Ca2Y2AgAuTe6 (space group Amm2, no. 38), -1% biaxial strain in the (001) plane by r2SCAN (remark: doubtful) -> mean electronic relative permittivity 9.079, long-wavelength refractive index (mean over directions) 3.013
NaAuBaTeSe (space group P2, no. 3) by r2SCAN -> mean electronic relative permittivity 5.374, long-wavelength refractive index (mean over directions) 2.318
La2LuAlO6 (space group P21/c, no. 14), on the lattice of La2LuScO6 by r²SCAN+D3(BJ)-ATM -> mean electronic relative permittivity 4.336, long-wavelength refractive index (mean over directions) 2.082
BeZn3Te4 (space group P-43m, no. 215) by PBEsol -> mean electronic relative permittivity 8.592, long-wavelength refractive index (mean over directions) 2.931, birefringence (extraordinary less ordinary index) 0.000
KNaAu2Te2 (space group Amm2, no. 38) by r²SCAN+D3(BJ) -> mean electronic relative permittivity 5.813, long-wavelength refractive index (mean over directions) 2.411
Cs2SnGeF2Br4 (space group Pm, no. 6) by PBEsol -> mean electronic relative permittivity 4.039, long-wavelength refractive index (mean over directions) 2.010
potassium sulfite (space group P-3m1, no. 164) by r²SCAN+D3(BJ) -> mean electronic relative permittivity 2.423, long-wavelength refractive index (mean over directions) 1.557, birefringence (extraordinary less ordinary index) -0.036
Ag2CdO4 (space group I41/a, no. 88) by PBEsol (remark: doubtful) -> mean electronic relative permittivity 9.803, mean lattice thermal conductivity at 300 K 5.944 W/(m K), lattice thermal conductivity across the c axis at 300 K 6.055 W/(m K), lattice thermal conductivity along the c axis at 300 K 5.723 W/(m K), mean lattice thermal conductivity at 300 K with a single isotope of each element 5.992 W/(m K), long-wavelength refractive index (mean over directions) 3.131